DFT results

r2SCAN+rVV10 predicts that the reaction H* + H* → H2(g) (recombinative desorption) at neighbouring atoms of two dimers in one row (Si-H and Si-H) on otherwise clean Si(001)-2×1, with one Sn atom as the first atom's partner in its dimer (2.36 nm² cell) has a ZPE correction to the barrier of -0.11 eV and a change in the reaction energy on including ZPE, with the products fully separated of -0.16 eV.

r²SCAN gives Ti at the coincidence interface of Ru(0001) with Al-terminated α-Al2O3(0001) (area per solute 0.76 nm², supercell with 3:1 surface cells, rotation angle 30°, in-plane strains in Al₂O₃ of -1.6% and -1.6%) (remark: not checked against measurements; an idealized interface, with no sites tried inside the Al2O3; the cell's two interfaces act on each other across the thin layer) a free-surface segregation energy of a solute from a substitutional site in bulk Ru to the Ru fracture surface (negative if bound) of -0.46 eV.

ωB97M-V/C-PCM//B3LYP-D4 gives the cleavage of the Zn–O bond of the Zn(OH)(H₂O)₂–OZn(OH)(H₂O)₂ cluster by HF in aqueous solution (model of In, Ga, Zn or Sn oxide, e.g. IGZO or ITO) (3 extra explicit H2O, [etchant] = 1 M, incoming ligand coordinates to the metal first) (remark: this method missed its lab check; the change with temperature is unreliable; the metal has fewer neighbors than in many solids, so may react far more easily than its film; the metal may hold too few waters; ωB97M-V's barriers on metals are below measured ones; forms with a further bridge, which can be much lower, were left out) a log10 of the pseudo-first-order Eyring rate constant per bond in s⁻¹ at 80 °C and 1 mol/L etchant of 8.9.

ωB97M-V/SMD//B3LYP-D4 predicts that the aqueous cleavage of the Si-Si bond of SiH2(OH)-SiH2BH3⁻ (a cluster model of boron-doped silicon) by water (model with 3 extra explicit waters, reacting directly in pure water without forming an adduct) (remark: this method missed its lab check; the change with temperature is unreliable) has a maximum Gibbs energy rise from the reactants or any minimum to a later transition state at 80 °C of 187.3 kJ mol⁻¹, a lg(k/s⁻¹) per bond from Eyring theory in pure H2O at 80 °C of -14.8, a maximum Gibbs energy rise from the reactants or any minimum to a later transition state at 160 °C of 203.0 kJ mol⁻¹ and a lg(k/s⁻¹) per bond from Eyring theory in pure H2O at 160 °C of -11.5.

harmonic transition-state theory on RPBE//rev-vdW-DF2 predicts that the reaction Ru(chd)(CO)3* + O* → Ru(cyclo[CH2CHCHCHCHCH])(CO)3* + OH* on Ru(0001) precovered with 7.5 O per nm² (1.59 nm² cell, chd: 1,3-cyclohexadiene) (remark: may be too fast, as any rise to the separated fragments isn't counted) has a log10 of the forward rate constant in s⁻¹ at 200 °C, per site at unit coverages of -3.9, a log10 of the forward rate constant in s⁻¹ at 300 °C, per site at unit coverages of -0.8 and a log10 of the forward rate constant in s⁻¹ at 400 °C, per site at unit coverages of 1.4.

harmonic transition-state theory on rev-vdW-DF2 predicts that SiCH₃(ads) → CH₃(ads) + Si(ads) on the Co(0001) surface (remark: this method missed its lab check on barriers) has a log10(k1/s⁻¹), forward step, T = 200 °C of -1.0, a log10(k1/s⁻¹), forward step, T = 300 °C of 1.3, a log10(k1/s⁻¹), forward step, T = 400 °C of 3.0 and a log₁₀(k_−1/s⁻¹), reverse step, per site with θ = 1 for each reacting adsorbate, T = 300 °C of 6.4.

LAK on r2SCAN geometries gives an In atom (bonded to 5 O; 3.81 Å from the defect) at an O vacancy holding one H (charge +1; as H on metal; the missing O was bonded to 2 In, 1 Ga and 1 Zn; nearest metals Ga at 1.8 Å, In at 2.2 Å, In at 2.3 Å, Zn at 2.4 Å and In at 3.6 Å) in melt-quenched amorphous InGaZnO₄ (quench rate 270 K/ps) (remark: such values missed their lab check, which had only other elements; a learned potential made the glass; the sign means little, as η is near 1) a ¹¹⁵In nuclear quadrupole coupling constant (C_Q) of 238 MHz.

HSE06+D3(BJ)//r2SCAN+rVV10 predicts that a 4-atom Mo cluster on monolayer 1T-PtSe2 (unreacted with the surface) (remark: the same calculation in r2SCAN+rVV10 missed its lab check; rests on an intact structure that is metastable against reacting with the surface; the program warned about an electronic state; the heaped form may be barely stable, or a saddle; the flat form isn't level) has an energy of the heaped or upright form less the flat-lying form of -0.07 eV.

DD-r2SCAN gives a B interstitial in 4H-silicon carbide (spin state with total moment 1 μB for defect charge 0 and 0 μB for defect charge -1) (remark: one charge is never the lowest (negative U); such values missed their lab check) a vertical optical transition energy for electron ionization at q = -1 of 1.79 eV, a vertical emission energy for radiative hole capture at charge state -1 of 1.71 eV and a vertical excitation energy from the VBM to the defect level, initial charge state 0 of 3.46 eV.

HSE06 on r2SCAN geometries predicts that an O atom (bonded to 3 In and 1 Zn; 3.90 Å from the defect) at interstitial H (charge -1; as a hydroxyl; nearest metals In at 2.5 Å, In at 2.6 Å, In at 2.6 Å, Ga at 2.9 Å and In at 3.0 Å) in amorphous InGaZnO_x (In/Ga/Zn molar ratio 1/2/1) (remark: such values missed their lab check; a learned potential made the glass; it may ionize in a larger cell; metals trap two of the electrons, and in HSE06 such forms are almost never as stable as charge +1; includes a lasting rearrangement of the glass) has an electric quadrupole coupling constant C_Q of the O-17 nucleus of -1.48 MHz.

r²SCAN gives the Σ13 (510)[001] symmetric tilt grain boundary in bcc Ta a closest Ta-Ta approach of 2.64 angstrom.

GGA-PBEsol gives oxygen vacancy in TiN(001)/a-SiO₂/TiN(001) stack with oxygen content raised by 1.7 atoms per nm² (at interface 1, 2.0 Å away from the last atomic plane of the electrode, bonded to 2×Si and 1×Ti, 8.6×10¹³ cm⁻²) (remark: one site in one model; not checked against measurements) a formation energy at the metal gate Fermi level, chemical potential from O₂ molecules of 5.18 eV, a ΔE_scav for this O taking an inner N site of the electrode, with the N displaced towards or into the interface, negative if favorable of 3.83 eV, an oxygen scavenging energy of this site, with the O filling an existing N vacancy of the electrode (negative = favorable) of 0.73 eV and a ΔE_seg of O from this site to the nearer interface (negative = favourable) of 1.46 eV.

r2SCAN+rVV10 predicts that monolayer MoS₂ with 11.5 F per nm² adsorbed (simulation cell with a 1.40 nm² cross-section parallel to the surface) (remark: a rebuilt layer, which a real surface needn't reach; its electronic state is in doubt) has an average Bader charge of added F bonded to 1 Mo, at least one of which lies more than 0.6 Å above it of -0.60 e and a d_avg(F–Mo) for introduced F bound to 1 Mo (the highest of them more than 0.6 Å above that F) of 1.850 angstrom.

r2SCAN+rVV10 gives the removal of one surface atom as TiF4(g) on clean (101) surface of anatase TiO₂ with 7.8 O nm⁻² exchanged for F at a ratio of 2 F per O (simulation cell with a 1.16 nm² cross-section parallel to the surface) (remark: not checked against measurements; a rebuilt layer, which a real surface needn't reach; an upper bound) an E_removal (easiest site found, any ligands from the surface) of 1.57 eV.

LDA gives the noncentrosymmetric orthorhombic Pca2₁ polymorph of ZrO₂ ((001) film, +1% biaxial strain, single domain, axis 1 = long axis, axis 3 ∥ P (fluorite reference)) (remark: not checked against measurements) a C11 of 366 GPa, a C22 of 385 GPa, a C33 of 355 GPa, a C23 of 124 GPa, a C13 of 114 GPa and a C12 of 140 GPa.

r²SCAN gives Al-decorated Σ5 (210)[001] symmetric tilt GB in face-centred cubic Cu (1.17 solutes per nm² of boundary) (remark: this method missed its lab check) a segregation energy at the most stable site, relative to the most stable site in bulk Cu (negative = bound) of -0.16 eV.

HSE gives oxygen interstitial defect in a-In-Ga-O, In/Ga = 2/1 (at a site where it rests at charge 0 as a peroxide ion, with O bonded to Ga at 1.96 Å, Ga at 2.23 Å, and O bonded to Ga at 1.96 Å, In at 2.28 Å, Fermi level at the conduction band minimum, against ½O2) (remark: a learned potential made the glass; not checked against measurements, and a related check on crystals missed; a single hole may be bound too weakly; one site in one model) a charged-state formation energy (q = -1) of 0.74 eV.

r2SCAN+rVV10 gives one Kr atom in Si₃N₄ glass (in a ring of 5 Si and 5 N atoms at the bottleneck of a single cell, with a closest contact of 2.39 Å (Kr–Si), centered 1.68 Å from the nearest atom in the unperturbed amorphous structure) (remark: a learned potential made the glass; bonds of the glass change; a lower path may be missing) a jump distance of 1.8 angstrom, a largest net atomic displacement in the glass network on barrier crossing of 0.9 angstrom, a single-hop migration barrier from the shallower site (coarser settings) of 0.23 eV and a diffusion barrier of that individual hop from its more stable site, with coarser settings of 0.68 eV.

r2SCAN+rVV10 gives the reaction Mo(cht)(CO)3 → C10H7MoO3* + H* (by C-H scission; Mo(cht)(CO)3 = tricarbonyl(cycloheptatriene)molybdenum) at a full inhibitor layer of 3-hexyne (bound by hexyne → C6H9* + ½ H2; 3.4 per nm²) on bare W(110) (1.48 nm² cell) (remark: not checked against measurements; the top may be a constrained point on the way into the layer) a transition-state energy referenced to the reactants at infinite separation of 2.85 eV and a shift of the transition-state energy by the inhibitor, inhibited less uninhibited surface, each at its best site of 8.96 eV.

HISS gives O interstitial in amorphous In-Ga-Zn-O (In:Ga:Zn = 4:2:3) (at a site where it rests at charge 0 as a peroxide ion, with O bonded to In at 2.12 Å, In at 2.20 Å, In at 2.55 Å, and O bonded to Zn at 1.94 Å, In at 2.18 Å, Ga at 2.23 Å) (remark: a learned potential made the glass; not checked against measurements, and a related check on crystals missed; one site in one model; includes a lasting rearrangement of the glass) a (0/2−) transition level below the conduction band of 1.19 eV and a (0/2−) transition level above the valence band of 2.12 eV.

r2SCAN+rVV10 predicts that polar orthorhombic (Pca21) Hf0.5Zr0.5O2 ((111) film at +3% biaxial strain, one quasi-random Hf16Zr16O64 cell, lowest unconstrained path found for polarization reversal in 32 formula units) has a volume per cation at the transition state of 34.44 Å³ and a calculated VBM–CBM gap (at the transition state) of 4.6 eV.

r²SCAN gives Si on C's site near the interface of SiO2 on the polar faces of 4H-SiC (6.4 Å into the 4H-SiC from interface 1, the Si face, (0001), of 4H-SiC against SiO2, at a site bonded to 4 Si, Fermi level at the VBM of 4H-SiC, against Si and graphite) (remark: one site in one model; not checked against measurements) a ΔHf (q = +2) of 4.39 eV, a ΔHf (q = +1) of 4.08 eV and a ΔHf (q = 0) of 4.17 eV.

PBE0-D3(BJ) gives gaseous La(SH)3 a La-S bond distance, center to ligand of 2.685 angstrom, an IAO net atomic charge on the central lanthanum atom of 1.06 e and a Bader partial charge on the La centre of 1.95 e.

optB88-vdW//rev-vdW-DF2 gives the Ni₂Al₃(112̄1) surface (space group No. 164) (outer planes as cut: Al/Ni/Al/Ni at depths of 0.0/0.4/0.7/0.9 Å, axes: 4.0 × 4.0 × 4.9 Å) (remark: not checked against measurements) a vacuum work function of 4.7 eV.

ωB97M-V//ωB97X-D3(BJ) gives gaseous Ru(CO)(CNMe) (name: carbonyl(methyl isocyanide)ruthenium) (remark: not checked against measurements; a ground state's spin is unsure) a first vertical ionization energy of 6.53 eV, a vertical electron affinity of 0.35 eV and an EA_ad of 0.77 eV.

optB88-vdW//r2SCAN+rVV10 predicts that the reaction O-[C4H12NSi]* + CoCp2 → O-Co(C5H5)* + [C4H12NSi]C5H5 (CoCp2 = bis(cyclopentadienyl)cobalt) at a full inhibitor layer of bis(dimethylamino)dimethylsilane (bound by SiMe2(NMe2)2 + H* → SiC4H12N* + C2H7N; 2.1 per nm²) on amorphous SiO2 with 4.1 OH per nm² (1.45 nm² cell) (remark: not checked against measurements; from a constrained structure, not a true saddle; its electronic state is in doubt; one patch of a glass that a learned potential made; the slab has a lower form) has a transition-state energy referenced to the reactants at infinite separation of 3.50 eV and an energy barrier with respect to the adsorbed state of 4.48 eV.

r2SCAN+rVV10 gives wurtzite GaN with Zn on 12.5% of the cation sites and Sn on 12.5% of the cation sites (stress-free, one quasi-random Ga36Zn6Sn6N48 cell) (remark: not checked against measurements) a basal-plane static dielectric constant at fixed strain of 10.63 and a static dielectric tensor component ε33 at fixed strain of 11.96.

ωB97X-D3(BJ) predicts that gaseous Y(EtCp)3 (name: tris(ethylcyclopentadienyl)yttrium) has a shortest centre–ligand Y–C bond distance of 2.631 angstrom, a maximum Y–C distance (central atom to ligand) of 2.698 angstrom and a EtCp-Y-EtCp angle of 120 degrees.

HSE06 ΔSCF on r2SCAN+rVV10 geometries gives a C atom (bonded to H and 2 C) of intact adsorbed hexafluoroacetylacetone (enol) on fluorinated monoclinic HfO2(-111), with 18.3 F per nm² (coverage 0.76 per nm²) (remark: not checked against measurements; the surface is metastable, as it has a lower form; a bond of the surface opens) a ΔBE(C 1s) vs. C bonded to H and 2 C in Hhfac(g) of 0.00 eV.

optB88-vdW//rev-vdW-DF2 gives the surface step SiH₄* + Cl* → SiH₃* + HCl* on the Si/Ti-terminated (0001) face of Ti₅Si₃ (remark: not checked against measurements; the program warned about an electronic state) a reaction energy for separately adsorbed reactants and products of 2.64 eV.

HSE predicts that a Sb substitutional on Zn in zinc telluride (ZnTe) (μi = μi(pure element) for every species) (remark: not checked against measurements) has a defect formation energy with EF halfway between the VBM and CBM of 3.04 eV, a favored charge state for the Fermi level at the gap center of 1 e, a formation energy in the +2 charge state with the Fermi level at the valence band maximum of 1.78 eV, a formation energy in the +1 charge state with the Fermi level at the valence band maximum of 1.87 eV, a formation energy in the 0 charge state with the Fermi level at the valence band maximum of 3.21 eV and a formation energy in the -1 charge state with the Fermi level at the valence band maximum of 4.93 eV.

ωB97M-V//ωB97X-D3(BJ) predicts that the gas-phase dissociation Ge(OMe)3⁺ → Ge(OMe)2⁺ (rearranged) + OCH3 (remark: not checked against measurements) has a dissociation energy D_0 of 3.17 eV.